Computed values

amorphous multicomponent oxide with In, Ga and Zn cations in a mole ratio of 1:1:4, O atom (neighbours Ga at 1.83 Å (which has 4 O), Zn at 1.95 Å (4 O), Zn at 2.11 Å (5 O); 2.41 Å from the defect) with the most spin in its sphere at interstitial H (charge 0; as H on metal; nearest metals Zn at 1.7 Å, Zn at 1.8 Å, Ga at 3.1 Å, Ga at 3.2 Å and Zn at 3.7 Å) | LAK on r2SCAN geometries (remark: a learned potential made the glass; the structure isn't a minimum in HSE06; this form is never the stable one in HSE06) | s-orbital spin population in the atom's PAW sphere 0.005 electrons | on-site p spin magnetisation within the PAW radius 0.184 electrons
glassy InGaZnO4, In atom (neighbours O at 2.06, 2.08, 2.16, 2.28 and 2.38 Å; H at 2.35 Å; nearest metal Zn at 3.18 Å; 2.35 Å from the defect) at interstitial H (charge 0; as H on metal; nearest metals Zn at 1.7 Å, Zn at 1.8 Å, In at 2.4 Å, Zn at 2.5 Å and In at 3.2 Å) | HSE06 on r2SCAN geometries (remark: a learned potential made the glass; this form is never the stable one in HSE06) | s-orbital spin population in the atom's PAW sphere -0.006 electrons | on-site p spin magnetisation within the PAW radius -0.006 electrons | atomic d spin population ρd within the PAW radius 0.000 electrons
non-crystalline In-Zn oxide of metal composition In:Zn = 1:1, In atom (neighbours O at 2.03, 2.12, 2.14, 2.21 and 2.24 Å; nearest metal Zn at 3.04 Å; 4.92 Å from the defect) at an O vacancy holding one H (charge 0; as H on metal; the missing O was bonded to 2 In and 2 Zn; nearest metals In at 2.0 Å, Zn at 2.1 Å, In at 2.2 Å, Zn at 2.3 Å and Zn at 3.0 Å) | HSE06 on r2SCAN geometries (remark: a learned potential made the glass; it may ionize in a larger cell; this form is never the stable one in HSE06) | s-orbital spin population in the atom's PAW sphere 0.003 electrons | on-site p spin magnetisation within the PAW radius 0.004 electrons | atomic d spin population ρd within the PAW radius 0.005 electrons
amorphous In-Ga-Zn oxide (In:Ga:Zn = 3:2:1), O atom (neighbours Ga at 1.90 Å (which has 3 O), Ga at 1.90 Å (4 O), In at 2.18 Å (5 O), In at 2.53 Å (6 O); 3.23 Å from the defect) at an O vacancy holding one H (charge 0; as H on metal; the missing O was bonded to 1 Ga and 3 Zn; nearest metals Zn at 1.7 Å, Ga at 1.8 Å, Zn at 2.0 Å, In at 3.2 Å and Ga at 3.5 Å) | HSE06 on r2SCAN geometries (remark: a learned potential made the glass; this form is never the stable one in HSE06) | s-orbital spin population in the atom's PAW sphere 0.004 electrons | on-site p spin magnetisation within the PAW radius 0.061 electrons
amorphous multicomponent oxide with In, Ga and Zn cations in a mole ratio of 2:3:1, Zn atom (neighbours O at 1.96, 1.98, 2.11 and 2.15 Å; nearest metal Ga at 3.11 Å; 2.25 Å from the defect) at an O vacancy (charge +1; the missing O was bonded to 1 In, 1 Ga and 1 Zn; nearest metals In at 1.9 Å, Zn at 2.3 Å, Ga at 2.6 Å, In at 3.0 Å and In at 3.2 Å) | r2SCAN meta-GGA (remark: a learned potential made the glass; this form is never the stable one in HSE06) | s-orbital spin population in the atom's PAW sphere 0.002 electrons | on-site p spin magnetisation within the PAW radius 0.002 electrons | atomic d spin population ρd within the PAW radius 0.004 electrons
amorphous multicomponent oxide with In, Ga and Zn cations in a mole ratio of 3:1:2, In atom (neighbours O at 2.08, 2.11, 2.13, 2.21 and 2.22 Å; H at 2.08 Å; nearest metal Zn at 3.09 Å; 2.08 Å from the defect) at interstitial H (charge 0; as H on metal; nearest metals Zn at 1.9 Å, In at 2.1 Å, In at 2.4 Å, Zn at 2.8 Å and In at 3.3 Å) | LAK on r2SCAN geometries (remark: a learned potential made the glass; the structure isn't a minimum in HSE06; this form is never the stable one in HSE06) | s-orbital spin population in the atom's PAW sphere -0.008 electrons | on-site p spin magnetisation within the PAW radius -0.008 electrons | atomic d spin population ρd within the PAW radius 0.008 electrons
amorphous multicomponent oxide with In, Ga and Zn cations in a mole ratio of 2:1:2, In atom (neighbours O at 2.08, 2.08, 2.10 and 2.11 Å; nearest metal Zn at 3.23 Å; 4.71 Å from the defect) at an O vacancy (charge +1; the missing O was bonded to 1 In, 1 Ga and 1 Zn; nearest metals Ga at 1.7 Å, Zn at 1.9 Å, In at 2.1 Å, Zn at 3.3 Å and In at 3.4 Å) | r2SCAN meta-GGA (remark: a learned potential made the glass; this form is never the stable one in HSE06) | s-orbital spin population in the atom's PAW sphere 0.004 electrons | on-site p spin magnetisation within the PAW radius 0.002 electrons | atomic d spin population ρd within the PAW radius 0.001 electrons
non-crystalline In-Ga oxide of metal composition In:Ga = 1:5, O atom (neighbours Ga at 1.89 Å (which has 5 O), Ga at 1.96 Å (4 O), Ga at 2.02 Å (4 O), In at 2.58 Å (5 O); H at 2.29 Å; 1.7 Å from the defect) at an O vacancy holding one H (charge 0; as H on metal; the missing O was bonded to 3 Ga; nearest metals Ga at 1.7 Å, Ga at 1.8 Å, Ga at 2.2 Å, Ga at 3.4 Å and Ga at 3.5 Å) | LAK on r2SCAN geometries (remark: a learned potential made the glass; it may ionize in a larger cell; this form is never the stable one in HSE06) | s-orbital spin population in the atom's PAW sphere 0.014 electrons | on-site p spin magnetisation within the PAW radius 0.086 electrons
amorphous multicomponent oxide with In, Ga and Zn cations in a mole ratio of 1:1:2, In atom (neighbours O at 2.07, 2.10, 2.13, 2.14 and 2.36 Å; nearest metal Ga at 3.13 Å; 4.28 Å from the defect) at an O vacancy (charge +1; the missing O was bonded to 1 In, 1 Ga and 2 Zn; nearest metals Zn at 1.8 Å, In at 2.0 Å, Zn at 2.3 Å, Ga at 2.5 Å and Zn at 3.2 Å) | LAK on r2SCAN geometries (remark: a learned potential made the glass; it may ionize in a larger cell; this form is never the stable one in HSE06) | s-orbital spin population in the atom's PAW sphere 0.002 electrons | on-site p spin magnetisation within the PAW radius 0.000 electrons | atomic d spin population ρd within the PAW radius 0.000 electrons
glassy Ga2O3, Ga atom (neighbours O at 1.87, 1.90, 1.99 and 2.01 Å; nearest metal Ga at 2.75 Å; 2.1 Å from the defect) with the most spin in its sphere at interstitial H (charge 0; as a hydroxyl; nearest metals Ga at 2.1 Å, Ga at 2.5 Å, Ga at 2.6 Å, Ga at 3.0 Å and Ga at 3.0 Å) | HSE06 on r2SCAN geometries (remark: a learned potential made the glass; it may ionize in a larger cell; this form is never the stable one in HSE06) | s-orbital spin population in the atom's PAW sphere 0.137 electrons | on-site p spin magnetisation within the PAW radius 0.105 electrons | atomic d spin population ρd within the PAW radius 0.014 electrons
amorphous multicomponent oxide with In, Ga and Zn cations in a mole ratio of 1:3:2, Zn atom (neighbours O at 1.91, 1.93, 1.99 and 2.00 Å; nearest metal Zn at 2.74 Å; 4.83 Å from the defect) at an O vacancy (charge +1; the missing O was bonded to 2 Ga and 1 Zn; nearest metals Ga at 1.6 Å, Ga at 1.9 Å, Zn at 2.1 Å, Zn at 3.8 Å and Ga at 3.8 Å) | HSE06 on r2SCAN geometries (remark: a learned potential made the glass; this form is never the stable one in HSE06) | s-orbital spin population in the atom's PAW sphere 0.003 electrons | on-site p spin magnetisation within the PAW radius 0.002 electrons | atomic d spin population ρd within the PAW radius 0.001 electrons
amorphous In-Ga oxide (In:Ga = 3:1), In atom (neighbours O at 2.08, 2.09, 2.17, 2.17, 2.25 and 2.33 Å; nearest metal Ga at 3.38 Å; 4.96 Å from the defect) at an O vacancy (charge +1; the missing O was bonded to 2 In and 1 Ga; nearest metals Ga at 1.8 Å, In at 2.1 Å, In at 2.7 Å, In at 2.9 Å and In at 3.7 Å) | LAK on r2SCAN geometries (remark: a learned potential made the glass; this form is never the stable one in HSE06) | s-orbital spin population in the atom's PAW sphere 0.002 electrons | on-site p spin magnetisation within the PAW radius 0.002 electrons | atomic d spin population ρd within the PAW radius 0.001 electrons